Simulation summary

mBEEF run on Nb2Mn3Pt (space group R-3m), Zn-on-Pt substitution, 1 of 4 replaced (remark: doubtful: it includes the strain energy of another functional's geometry) finished: energy of substitution = 1.4 eV
optB86b-vdW run on beta-GaSe (space group P63/mmc), Ge substituting for Se, 1 in 16 (remark: doubtful: it includes the strain energy of another functional's geometry) finished: energy of substitution = 2.5 eV
PBEsol run on TlInBr3 (space group R3), Al-on-Tl substitution (site 1 of 2), 1 of 6 replaced finished: energy of substitution = 1.5 eV
HSE06 run on ZnGa2SnN4 (space group I-4), neutral Sn antisite on the Ga site (site 1 of 2), supercell of 40 atoms finished: calculated largest spacing between adjacent energy levels near the Fermi level = 1.689 eV, calculated energy gap between occupied and unoccupied states = 0.000 eV
HSE06 run on LaIrSbO6 (space group P312), (11-20) facet, 7.9 Å thick film (remark: doubtful: it includes the strain energy of another functional's geometry) finished: surface energy = 1.4 J/m^2
optB88-vdW run on InAl3As3Sb (space group R3m), neutral native In interstitial, 32-atom cell, chemical potentials of the pure elements (remark: doubtful: it includes the strain energy of another functional's geometry) finished: E_form = 3.6 eV
r²SCAN+SOC run on Sc3AgIn2 (space group P-3m1), Au substituting for Ag, 1 in 6 (remark: doubtful: it includes the strain energy of another functional's geometry) finished: energy of substitution = -1.0 eV
vdW-DF-C09 run on La4PtPd3 (space group Pmm2), neutral vacancy on the La sublattice (next to 3 Pd and 4 Pt), supercell of 32 atoms finished: electronic DOS in a window of about ±0.4 eV centered on the Fermi energy = 0.739 states/eV per atom
PBEsol run on CdH2F4 (space group Fddd) finished: photon energy at which the absorption coefficient reaches 10 μm⁻¹ = 5.872 eV, reflectivity R(λ = 589 nm) = 4.230 %, optical constant n at 589 nm = 1.518, optical constant k at λ = 589 nm = 0.000, optical constant n at 193 nm = 1.724, optical constant k at λ = 193 nm = 0.246
HSE06 run on TaNi4P2 (space group P4_2/mnm), (001) facet, 8.7 Å thick film finished: electron work function = 4.8 eV
HSEsol run on Pd (palladium) (space group R-3m), (0001) facet, 4.5 Å thick film (remark: doubtful: it includes the strain energy of another functional's geometry) finished: surface energy = 1.5 J/m^2 [measured: Pd (fcc, Fm-3m): mean surface energy = 2.1 J/m²]
HSE06 run on Ti2FeIr2PdZnGa (space group I2_12_12_1) (remark: doubtful: it includes the strain energy of another functional's geometry) finished: excess enthalpy over a mechanical mixture of P-4m2 Ti2FeIr2PdZn2 and P-4m2 Ti2FeIr2PdGa2 = -66.39 meV atom⁻¹
r2SCAN run on Cd2HgSeTe2 (space group Cmc2_1), P-on-Se substitution, 1 of 6 replaced finished: energy of substitution = 1.6 eV
LDA run on Fe4GaAl5 (space group P4/mmm) finished: electronic DOS in a window of about ±0.2 eV centered on the Fermi energy = 0.878 states/eV per atom, highest spin moment of any atom = 0.000 Bohr magnetons
LDA run on Zn3Cd5Hg2Se2Te8 (space group Pm) (remark: doubtful: it includes the strain energy of another functional's geometry) finished: formation energy from the elements = -0.3 eV per atom
optB88-vdW run on Zr2VCo2Cu (space group C2/m) finished: electronic DOS in a window of about ±0.4 eV centered on the Fermi energy = 1.126 states/eV per atom, excess enthalpy over a mechanical mixture of R-3m Zr2VCo3 and R-3m Zr2VCu3 = 23.41 meV atom⁻¹
PET-OMat-S (machine-learned potential) run on Pb2CdSe2Te (space group P-3m1), neutral H interstitial, 24-atom cell, from the pure elements finished: E_form = 0.9 eV
PBEsol run on TiNiCu2 (space group P4/nmm), (001) surface, 10.4 Å film finished: electron work function = 4.8 eV
PET-OMAD-S (machine-learned potential) run on GaAlAsSb (space group Pmc2_1), (010) facet, 14.4 Å thick film finished: surface energy = 0.5 J/m^2
PBEsol run on RuPt2CuAl8 (space group P422), neutral vacancy on the Pt sublattice (next to 8 Al and 2 Cu), 24-atom cell, chemical potentials of the pure elements finished: E_form = 2.7 eV
PBEsol run on FePd6Zn5 (space group C2/m), (100) surface, 13.0 Å film finished: electron work function = 4.9 eV
PBEsol run on Cr3MnO8 (space group Cm) finished: formation energy from the elements = -1.8 eV per atom
HSE06 run on Mn4GeS8 (space group F-43m), (001) facet, 9.3 Å thick film finished: calculated VBM–CBM gap = 0.0 eV
PBEsol run on La3InSn3 (space group C2/m) finished: atomic volume = 30 Å3/atom
HSE06 run on In5SbP2S3 (space group Pmm2) finished: theoretical density = 4.521 g/cc, avg. NN distance rNN = 2.509 angstrom, unit-cell parameter a = 4.188 angstrom, b-axis length = 12.39 angstrom, c = 6.043 angstrom, mean Sb–neighbor distance (4 nearest neighbors) = 2.770 angstrom
PBEsol run on MnCu3Fe2Ge6 (space group C2/m) finished: formation energy from the elements = 0.0 eV per atom
PBEsol run on Cr3Si-type triniobium aluminide, Re-on-Nb substitution, 1 of 24 replaced finished: energy of substitution = -0.3 eV
r2SCAN run on Pt3Te8 (space group R-3), neutral vacancy on the Te sublattice (2-fold site), supercell of 33 atoms finished: electronic DOS in a window of about ±0.4 eV centered on the Fermi energy = 0.461 states/eV per atom
MACE-MPA-0 (machine-learned potential) run on Y6ScGaN8 (space group R-3m), neutral vacancy on the N sublattice (site 4 of 4), 48-atom cell, chemical potentials of the pure elements finished: E_form = 3.0 eV
optPBE-vdW run on SrGeOSe2 (space group P212121), La substituting for Sr, 1 in 8 finished: net magnetic moment of the simulation cell (spin only) = 1.002 Bohr magnetons, highest spin moment of any atom = 0.175 Bohr magnetons
LDA run on Sc5ZrN6 (space group C2/m), (010) facet, 4.8 Å thick film finished: electronic DOS in a window of about ±0.2 eV centered on the Fermi energy = 0.263 states/eV per atom
HSE06 run on TiPd (space group P2_1/m), (010) facet, 13.6 Å thick film finished: calculated VBM–CBM gap = 0.0 eV